| Compound | Space group | Functional | Result |
|---|---|---|---|
| Mg7In4 | P-6m2 | r²SCAN | real permittivity ε′ at 633 nm -27; dielectric loss factor ε″ at 633 nm wavelength 47 |
| SrMn3Cr4O12 | Im-3 | r2SCAN+U | shear modulus G 103 GPa; E-modulus 268 GPa; lateral contraction ratio ν 0.29; ρ 5.40 g/cm3; modulus of hydrostatic compression 217 GPa; universal elastic anisotropy (AU) 0.00 |
| titanium nickel germanide TiNi9Ge2 | No. 123 | r²SCAN | volume-normalized absorption cross section of a small nanosphere in water (400–700 nm) 13 μm²/μm³; volume-normalized absorption cross section of a small nanosphere in water (700–1350 nm) 2.4 μm²/μm³ |
| BaBiO(BO3) | No. 12 | r²SCAN | single-crystal elastic constant C46 5.7 GPa |